DFT results

the gas-phase ion-pair formation e⁻ + Te(NH2)(OtBu) → Te(NH2)⁻ + OtBu⁺ (rearranged) + e⁻
functional: PBE0-D3(BJ)//ωB97X-D3(BJ)
remark: not checked against measurements
0 K thermochemical limit for the reaction: 6.66 eV

the second transition state in the aqueous oxidation of the Si-H bond of SiH2(NH2)-H (a cluster model of hydrogen-rich nitride or polysilazane) by H2O2, 3 further explicit waters, etchant at 1 mol/L, multistep oxidation; at this point: H-O forms, Si-H breaks and O-O breaks
functional: B3LYP-D4/C-PCM
Si–H_LG distance (LG: leaving group): 1.605 Å
imaginary frequency magnitude: 701 1/cm

amorphous InGaZnO4 of low density (5.24 g/cm³), O atom (bonded to 1 In, 1 Ga and 1 Zn; to 1 In, 1 Ga and 2 Zn without the defect; 3.37 Å from the defect) at interstitial H (charge -1; as a hydroxyl; nearest metals Zn at 2.5 Å, Zn at 2.6 Å, In at 2.8 Å, Ga at 2.9 Å and Zn at 3.1 Å)
functional: DFT-r2SCAN
remark: not checked against measurements; a learned potential made the glass; the structure isn't a minimum in HSE06; metals trap two of the electrons, and in HSE06 such forms are almost never as stable as charge +1; without the cell's charged background, about 0.2 eV higher per unit of positive charge; with the core hole its sign may differ
O 1s XPS binding energy shift (initial-state approximation) referenced to the mean of all O sites in the defect-free film: 0.20 eV
defect-induced initial-state shift in the O 1s binding energy of the same atom: -0.48 eV

a-InGaZnO (In:Ga:Zn = 1:3:6), Zn atom (bonded to 4 O; 2.95 Å from the defect) at interstitial H (charge -1; as H on metal; nearest metals Zn at 1.6 Å, Zn at 1.7 Å, Zn at 2.9 Å, Zn at 3.1 Å and Zn at 3.2 Å)
functional: HSE06 on r2SCAN geometries
remark: such values missed their lab check; a learned potential made the glass; usually not the lowest form at this charge; includes a lasting rearrangement of the glass
zinc-67 quadrupolar coupling C_Q: 25.5 MHz

zincite (ZnO), phosphorus dopant on an oxygen site, total magnetic moment 0 μB for q = +5 and 1 μB for q = +4, metastable configuration at q = +5
functional: DFT-r2SCAN
remark: it has rearranged away from the named sites; the same atoms are lower as another defect; one charge is never the lowest (negative U); an unsure charge correction; from an extrapolated curve; such values missed their lab check
lattice relaxation energy in charge state +4, starting from the relaxed structure of charge state +5: 0.94 eV
Huang–Rhys factor in charge state +4, starting from the geometry of charge state +5: 51

Si–N bond cleavage in SiF3-NHCH3 (a cluster model of SiCN) by H3PO4 in aqueous solution, microsolvated by 3 extra waters, 1 mol/L etchant, associative route
functional: ωB97M-V/C-PCM//B3LYP-D4
remark: this method missed its lab check; the change with temperature is unreliable; ωB97M-V's Si-N barriers are far below those from measured etch rates
log10 of the pseudo-first-order Eyring rate constant per bond in s⁻¹ at 80 °C and 1 mol/L etchant: 3.3
log10 of the pseudo-first-order Eyring rate constant per bond in s⁻¹ at 160 °C and 1 mol/L etchant: 5.4

amorphous In-Ga mixed oxide with a molar In-to-Ga ratio of 2:1, O atom (bonded to 2 In and 2 Ga at 1.89 to 2.28 Å), defect-free, melt-quenched sample 3
functional: LAK on r2SCAN geometries
remark: such values missed their lab check; a learned potential made the glass; the sign means little, as η is near 1
¹⁷O quadrupolar coupling constant C_Q: -2.49 MHz

CoSi2 in Fm-3m, cleavage through a sheet of F on Si sites in the (111) plane, fluorite-type structure, 2.05 F per nm² or 1 per 4 primitive cells of the plane, neutral cell, cut between atomic planes 1.53 Å apart, with Si outermost on both sides
functional: PBEsol on rescaled r2SCAN geometries
remark: not checked against measurements
change in relaxed cleavage energy per fluorine atom (energy of segregation from the crystal to the cleaved surface, negative means embrittlement): -1.71 eV
relative change in relaxed W_sep vs. the pure crystal: -16.3 %
relaxed cleavage energy (sum over both faces): 2.86 J/m2

HfCp(NMe2)3 adsorbed on fluorinated bixbyite Y2O3(111), with 3.1 bridging F per nm², molecularly adsorbed at 0.52 per nm²
functional: r2SCAN+rVV10
remark: not checked against measurements
adsorption energy E_ads (negative = exothermic): -1.90 eV

unsupported 6-cation-layer ZrO2 (-111) slab cleaved from the monoclinic P21/c phase, bare, defects per 44 Å²: 2 Sm on Zr and 1 V_O, dopant position: cation layer 2 (surface = 1)
functional: r2SCAN+rVV10
remark: not checked against measurements; includes a move of the O vacancy to the surface; the k-mesh can miss a band edge; 4f levels left out
E_vac − E_VBM at the surface closest to the dopants: 6.58 eV
IP (far surface): 6.84 eV
dopant-side electron affinity: 2.56 eV
E_EA at the face opposite the dopant side: 2.81 eV
calculated E_g (counting any surface states): 4.0 eV

a-InGaZnO (In:Ga:Zn = 10:1:1), In atom (bonded to 5 O; to 6 O without the defect; 2.80 Å from the defect) at an O vacancy holding one H (charge -1; as H on metal; the missing O was bonded to 3 In and 1 Ga; nearest metals In at 1.8 Å, Ga at 1.9 Å, In at 2.4 Å, In at 2.8 Å and In at 3.4 Å)
functional: LAK on r2SCAN geometries
remark: such values missed their lab check, which had only other elements; a learned potential made the glass; it may ionize in a larger cell; metals trap two of the electrons, and in HSE06 such forms are almost never as stable as charge +1
QCC C_Q for In-115: 308 MHz

near-interface Si vacancy, Hf0.5Zr0.5O2/SiO2 on (001) Si, interface 1, upper Si (001) face/SiO2, 1.7 Å on the Si side, 4 Si coordination at the site, E_F = E_V of Si, vs. Si
functional: DFT-HSE06
remark: one site in one model; a nearby site is lower; a lower state of another sort isn't counted; includes a wider rearrangement of the stack; not converged with the cell's size; not checked against measurements
formation energy of the defect with charge q = -2: 5.47 eV